r2SCAN gives In2Ag3Sc4 (space group No. 12) a colour CIELAB (L*) of 77, a colour CIELAB (a*) of 0.00, a colour CIELAB (b*) of 5 and a colour CIELAB (C*) of 5.
r2SCAN gives Ag2PtO4 (space group C2/m) a log moment slope with log volume of -0.04 and a hydrostatic bulk modulus of 67.8 GPa.
r2SCAN predicts that ZnIr2Mg2 (space group No. 127) has a site moments (Ir) of 0.25 μB.
r2SCAN predicts that Ga3Ni2Ti3 (space group No. 189) has a plasma frequency of 2.95 eV, a rms Fermi velocity of 2.80 ×10⁵ m/s, a resistivity times mean free path of 16.9 ×10⁻¹⁶ Ω m², a lowest plasma frequency of 2.17 eV, a highest plasma frequency of 4.08 eV and a resistivity times mean free path along best axis of 9.95 ×10⁻¹⁶ Ω m².